SCAN+rVV10 run on BiNb2K3O9 (#164), neutral Va_{K} (site 2 of 2), 30-atom simulation cell (remark: doubtful: the moment doesn't fit the electron count, so bands are partly filled on this k-mesh) finished: net spin moment of the cell = 0.505 μB, largest spin moment on one atom = 0.085 μB
BLYP run on HfSeH2 (#160), neutral Va_{H} (site 1 of 2), 32-atom simulation cell (remark: doubtful) finished: net spin moment of the cell = 0.376 μB, largest spin moment on one atom = 0.054 μB
r²SCAN run on Sr2FeTaO6 (Fm-3m), P substituting for O, 1 in 24 (remark: not the ground state; doubtful: two programs disagree under PBEsol) finished: net spin moment of the cell = 19 μB
TASK run on TlSe-type InGaTe2 (I4/mcm), Ni substituting for Ga, 1 in 8 (remark: doubtful: the moment doesn't fit the electron count, so bands are partly filled on this k-mesh) finished: net spin moment of the cell = 2.182 μB, largest spin moment on one atom = 1.224 μB
HSE12s run on V2ScBaO8 (#164), neutral Sc_{V}, 36-atom simulation cell finished: net spin moment of the cell = 5 μB, largest spin moment on one atom = 1.472 μB
r²SCAN+rVV10 run on MnGeCl4 (#12), neutral Cu_{i}, 36-atom simulation cell finished: net spin moment of the cell = 29 μB, largest spin moment on one atom = 4.540 μB
PBEsol run on delafossite AgInO2 (R-3m), Fe substituting for In, 25% Fe finished: net spin moment of the cell = 5 μB, largest spin moment on one atom = 3.976 μB
M06-SX run on Gd2Ti2O7 (Fd-3m), Hf substituting for Ti, 1 in 8 finished: net spin moment of the cell = 56 μB, largest spin moment on one atom = 6.888 μB
rVV10 run on Sb2Se2Te (#160), Re_{Sb} (next to 6 Se), doped with 7.14% rhenium finished: net spin moment of the cell = 2 μB, largest spin moment on one atom = 1.210 μB
PBEsol run on scheelite-type calcium selenate, neutral Va_{Ca}, 24-atom simulation cell finished: net spin moment of the cell = 2 μB, largest spin moment on one atom = 0.152 μB
r²SCAN+D3(BJ) run on zinc selenite (#62), Bi_{Zn}, sublattice concentration 1/8 finished: net spin moment of the cell = 1 μB, largest spin moment on one atom = 0.169 μB
r²SCAN+D3(BJ) run on Ti2Mg2CaO7 (#44), La_{Ca}, sublattice concentration 1/4 finished: net spin moment of the cell = 1 μB, largest spin moment on one atom = 0.113 μB
DD-RSH-CAM run on cubic calcium metasilicate perovskite, Y_{Ca}, doped with 25% yttrium (remark: doubtful) finished: net spin moment of the cell = 0.250 μB, largest spin moment on one atom = 0.156 μB
r²SCAN run on NiUBa2O6 (#225), N_{O}, sublattice concentration 1/18 finished: net spin moment of the cell = 5.003 μB, largest spin moment on one atom = 1.609 μB
PBEsol run on Al6PAs5 (#115), neutral Va_{As} (site 1 of 3), 48-atom simulation cell (remark: doubtful) finished: net spin moment of the cell = 1 μB
r²SCAN+rVV10 run on TiHf3Pb4O12 (#6), Sb_{Pb} (site 3 of 3), sublattice concentration 1/8 finished: net spin moment of the cell = 1 μB, largest spin moment on one atom = 0.553 μB
r²SCAN run on Zn7CdS6Te2 (#8), Sb_{Te} (next to 1 Cd and 3 Zn), sublattice concentration 1/4 (remark: doubtful) finished: net spin moment of the cell = 0.333 μB, largest spin moment on one atom = 0.094 μB
r²SCAN run on germanium disulfide (#7), Ir_{Ge} (site 5 of 6), sublattice concentration 1/12 finished: net spin moment of the cell = 1 μB, largest spin moment on one atom = 0.386 μB
MS0 run on AgAuC4N4 (#13), Se_{N} (site 2 of 2), sublattice concentration 1/16 finished: net spin moment of the cell = 1.002 μB, largest spin moment on one atom = 0.239 μB
LDA run on cubic perovskite rubidium calcium hydride, Y_{Ca}, sublattice concentration 1/8 (remark: doubtful) finished: net spin moment of the cell = 0.058 μB, largest spin moment on one atom = 0.013 μB
PBEsol run on AgFr2F6 (#225), neutral Cu_{i}, 36-atom simulation cell (remark: doubtful: the cells may be in different spin or electronic states, so their differences needn't come from the stated change) finished: net spin moment of the cell = 3 μB
TASK run on NbSeBr3 (#13), neutral Nb_{i}, 40-atom simulation cell finished: net spin moment of the cell = 1.002 μB, largest spin moment on one atom = 1.240 μB
PBEsol run on In3GaAl4As8 (Cm), neutral Ga-on-As antisite (site 2 of 8), 32-atom cell (remark: doubtful) finished: net spin moment of the cell = 0.192 μB, largest spin moment on one atom = 0.021 μB
mBEEF run on AlB6N7 (C2), neutral H interstitial, 56-atom cell finished: net spin moment of the cell = 1 μB, largest spin moment on one atom = 0.353 μB